Calculations on the reaction [C2F3O2]* + Hf(NMe2)4 → NMe2* + [C2F3O2]Hf(NMe2)3 (Hf(NMe2)4 = tetrakis(dimethylamido)hafnium) at a full inhibitor layer of CF3COOH (bound by CF3COOH + OH* → C2O2F3* + H2O; 3.4 per nm²) on amorphous SiO2 with 4.1 OH per nm² (1.45 nm² cell, gas at 10 Pa) with transition-state theory on HSE06-D3(BJ)//r2SCAN+rVV10 (remark: not checked against measurements; a higher saddle may lie on the way; from a constrained structure, not a true saddle; one patch of a glass that a learned potential made; the by-product is still bonded; the slab has a lower form; with estimated vibrations) yield a base-10 logarithm of the reverse rate coefficient in s⁻¹ at 250 °C of 8.3.
Calculations on the reaction Hf(NMe2)4 → C8H23HfN4* + H* (by C-H scission; Hf(NMe2)4 = tetrakis(dimethylamido)hafnium) at a full inhibitor layer of pyridine (bound by pyridine → C5H4N* + ½ H2; 4.7 per nm²), less one molecule per cell, on clean Cu(111) surface (1.48 nm² cell, gas at 10 Pa) with transition-state theory on r2SCAN+rVV10 (remark: not checked against measurements; a product has no bond to the surface, and might desorb; from a constrained structure, not a true saddle; with estimated vibrations) yield a base-10 logarithm of the reverse rate coefficient in s⁻¹ at 250 °C of 11.0.
Calculations on the reaction O-H* + Hf(MeCp)2Me2 → O-Hf(MeCp)2Me* + CH4 (Hf(MeCp)2Me2 = dimethylbis(methylcyclopentadienyl)hafnium) at a full inhibitor layer of bis(dimethylamino)dimethylsilane (bound by SiMe2(NMe2)2 + H* → SiC4H12N* + C2H7N; 1.7 per nm²) on amorphous HfO2 surface with an OH density of 6.7 nm⁻² (1.19 nm² cell, gas at 10 Pa) with transition-state theory on optB88-vdW//r2SCAN+rVV10 (remark: not checked against measurements; one patch of a glass that a learned potential made; with estimated vibrations) yield a base-10 logarithm of the reverse rate coefficient in s⁻¹ at 250 °C of -15.4, an E_a,des of the gaseous product at 250 °C (Arrhenius) of 0.23 eV, a common logarithm of k_des in s⁻¹ for the volatile product at 250 °C of 10.7 and a log10 of the probability of reaction per gas-surface collision at 250 °C of -15.8.
With transition-state theory on optB88-vdW//r2SCAN+rVV10, we obtain for the reaction Si(OH)(OtBu)3 → C12H27O4Si* + H* (by O-H scission; Si(OH)(OtBu)3 = tris(tert-butoxy)(hydroxy)silane) on clean Mo(110) surface (1.12 nm² cell, gas at 10 Pa) (remark: r2SCAN+rVV10 missed its lab check on sticking probabilities; crowded by its periodic images; with estimated vibrations) a base-10 logarithm of the reverse rate coefficient in s⁻¹ at 250 °C of -5.5 and a log10 of the probability of reaction per gas-surface collision at 250 °C of 0.0.
With transition-state theory on optB88-vdW//r2SCAN+rVV10, we obtain for the reaction Ru(cymene)(chd) → RuC16H20* + H* + H* (in which further bonds part too; Ru(cymene)(chd) = (1,3-cyclohexadiene)(p-cymene)ruthenium) on clean W(110) surface (1.13 nm² cell, gas at 10 Pa) (remark: r2SCAN+rVV10 missed its lab check on sticking probabilities; from a constrained structure, not a true saddle; other bonds change too; with estimated vibrations) a base-10 logarithm of the reverse rate coefficient in s⁻¹ at 250 °C of -18.0.
With transition-state theory on optB88-vdW//r2SCAN+rVV10, we obtain for the reaction O-H* + Hf(NO3)4 → O-Hf(NO3)3* + HNO3 on β-Si3N4(0001) surface terminated with 6.0 OH nm⁻² and 6.0 NH nm⁻² (1.50 nm² cell, gas at 10 Pa) (remark: r2SCAN+rVV10 missed its lab check on sticking probabilities; the slab has a lower form) a base-10 logarithm of the reverse rate coefficient in s⁻¹ at 250 °C of 12.8 and a log10 of the probability of reaction per gas-surface collision at 250 °C of -0.3.
With transition-state theory on rev-vdW-DF2//r2SCAN+rVV10, we obtain for the reaction [C6H6N]* + Mo(PhEt)2 → [C6H6N]Mo(PhEt)* + PhEt (Mo(PhEt)2 = bis(ethylbenzene)molybdenum) at a full inhibitor layer of aniline (bound by aniline + OH* → C6H6N* + H2O; 4.5 per nm²) on amorphous Al2O3 with 7.2 OH per nm² (1.11 nm² cell, gas at 10 Pa) (remark: not checked against measurements; from a constrained structure, not a true saddle; one patch of a glass that a learned potential made; the slab has a lower form; with estimated vibrations) a base-10 logarithm of the reverse rate coefficient in s⁻¹ at 250 °C of -7.3 and a log10 of the probability of reaction per gas-surface collision at 250 °C of -42.2.
Calculations on the reaction SiMe3(NMe2) → C5H14NSi* + H* (by C-H scission; SiMe3(NMe2) = (dimethylamino)trimethylsilane) on Co(0001), with a full layer of H in fcc hollows (0.84 nm² cell, gas at 10 Pa) with transition-state theory on r2SCAN+rVV10 (remark: this method missed its lab check on sticking probabilities; another reaction may be faster; its electronic state is in doubt) yield a base-10 logarithm of the reverse rate coefficient in s⁻¹ at 250 °C of 10.2.
With transition-state theory on HSE06-D3(BJ)//r2SCAN+rVV10, we obtain for the reaction MoCl5 → MoCl4* + Cl* at a full inhibitor layer of acetic acid (bound by AcOH + OH* → C2H3O2* + H2O; 5.7 per nm²), less one molecule per cell, on wurtzite CoO(0001) with 5.7 bridging OH per nm² (a model of cobalt's native oxide) (1.40 nm² cell, gas at 10 Pa) (remark: not checked against measurements; from a constrained structure, not a true saddle; in the adsorbed product the ligand only bridges to the surface; its electronic state is in doubt; other bonds change too; the rate leaves out the wait in a deeper state, so may be far too fast; the top may be a constrained point on the way into the layer; with estimated vibrations) a base-10 logarithm of the reverse rate coefficient in s⁻¹ at 400 °C of -8.6.
With transition-state theory on r2SCAN+rVV10, we obtain for the reaction [C2H3O2]* + WCl5 → Cl* + [C2H3O2]WCl4* at a full inhibitor layer of acetic acid (bound by AcOH → C2H3O2* + ½ H2; 5.6 per nm²) on clean TiN(100) surface (1.78 nm² cell, gas at 10 Pa) (remark: not checked against measurements; an unconfirmed saddle; each molecule is taken to wait as the bound ion; in the adsorbed product the ligand only bridges to the surface; with estimated vibrations) a base-10 logarithm of the reverse rate coefficient in s⁻¹ at 400 °C of 10.9.
Calculations on the reaction O-H* + HfCl4 → O-HfCl3* + HCl on amorphous InGaZnO4 surface with an OH density of 6.9 nm⁻² (1.16 nm² cell, gas at 10 Pa) with transition-state theory on r2SCAN+rVV10 (remark: this method missed its lab check on sticking probabilities; one patch of a glass that a learned potential made; the slab has a lower form) yield a base-10 logarithm of the reverse rate coefficient in s⁻¹ at 250 °C of 10.9 and a log10 of the probability of reaction per gas-surface collision at 250 °C of 0.0.
With transition-state theory on r2SCAN+rVV10, we obtain for the reaction N-H* + Ru(cymene)(chd) → N-Ru(cymene)(chd·H)* (Ru(cymene)(chd) = (1,3-cyclohexadiene)(p-cymene)ruthenium) on (3 NH2 + 1 NH3) per 4 top Al atoms on AlN(0001) (1.00 nm² cell, gas at 10 Pa) (remark: this method missed its lab check on sticking probabilities; a higher saddle may lie on the way; a lower path may exist; crowded by its periodic images; includes a surface proton's move; the polar slab has an unscreened field) a base-10 logarithm of the reverse rate coefficient in s⁻¹ at 250 °C of 5.7.
Calculations on the reaction [C2H3O2]* + MoO2Cl2 → Cl* + [C2H3O2]MoO2Cl* at a full inhibitor layer of acetic acid (bound by AcOH + OH* → C2H3O2* + H2O; 3.9 per nm²) on amorphous Ta2O5 surface with an OH density of 4.7 nm⁻² (1.27 nm² cell, gas at 10 Pa) with transition-state theory on optB88-vdW//r2SCAN+rVV10 (remark: not checked against measurements; a lower path may exist; from a constrained structure, not a true saddle; in the adsorbed product the ligand only bridges to the surface; one patch of a glass that a learned potential made; the reference layer relaxed to a lower form; the slab has a lower form; the top may be a constrained point on the way into the layer; with estimated vibrations) yield a base-10 logarithm of the reverse rate coefficient in s⁻¹ at 400 °C of 12.0.
With transition-state theory on rev-vdW-DF2//r2SCAN+rVV10, we obtain for the reaction MoCl5 → MoCl4* + Cl* at a full inhibitor layer of 3-hexyne (bound by hexyne → C6H9* + ½ H2; 3.2 per nm²) on bare Ru(0001) (1.57 nm² cell, gas at 10 Pa) (remark: not checked against measurements; a product has no bond to the surface, and might desorb; an unconfirmed saddle; each molecule is taken to wait as the bound ion; with estimated vibrations) a base-10 logarithm of the reverse rate coefficient in s⁻¹ at 400 °C of 6.2.
With transition-state theory on HSE06-D3(BJ)//r2SCAN+rVV10, we obtain for the reaction [C5H7O2]* + HfCl4 → Cl* + [C5H7O2]HfCl3* at a full inhibitor layer of acetylacetone (enol) (bound by Hacac + OH* → C5H7O2* + H2O; 2.8 per nm²) on native copper oxide modeled as Cu2O(100) with 5.6 bridging OH nm⁻² (1.43 nm² cell, gas at 10 Pa) (remark: not checked against measurements; a product has no bond to the surface, and might desorb; from a constrained structure, not a true saddle; other bonds change too; with estimated vibrations) a base-10 logarithm of the reverse rate coefficient in s⁻¹ at 250 °C of 0.9.
Calculations on the reaction Hf(NO3)4 → Hf(NO3)3* + NO3* on hydroxylated monoclinic ZrO2(-111) with 4.5 bridging OH nm⁻² (1.33 nm² cell, gas at 10 Pa) with transition-state theory on ωB97M-V//r2SCAN+rVV10 (remark: r2SCAN+rVV10 missed its lab check on sticking probabilities; a higher saddle may lie on the way) yield a base-10 logarithm of the reverse rate coefficient in s⁻¹ at 250 °C of 7.4.
Calculations on the reaction [C4H9O3P]H* + HfCl4 → [C4H9O3P]HfCl3* + HCl at a full inhibitor layer of butylphosphonic acid (bound by BuPO3H2 → PC4H10O3* + H*; 3.8 per nm²) on bare TiSi2(001) in the C54 phase (1.57 nm² cell, gas at 10 Pa) with transition-state theory on optB88-vdW//r2SCAN+rVV10 (remark: not checked against measurements; a chelated product may be lower; the slab has a lower form; with estimated vibrations) yield a base-10 logarithm of the reverse rate coefficient in s⁻¹ at 250 °C of 12.1.
Calculations on the reaction Ru(tmm)(CO)3 → C7H5O3Ru* + H* (by C-H scission; Ru(tmm)(CO)3 = tricarbonyl(trimethylenemethane)ruthenium) on clean Pt(111) surface (1.07 nm² cell, gas at 10 Pa) with transition-state theory on rev-vdW-DF2//r2SCAN+rVV10 (remark: this method missed its lab check on sticking probabilities; its electronic state is in doubt; with estimated vibrations) yield a base-10 logarithm of the reverse rate coefficient in s⁻¹ at 250 °C of 6.5 and a log10 of the probability of reaction per gas-surface collision at 250 °C of 0.0.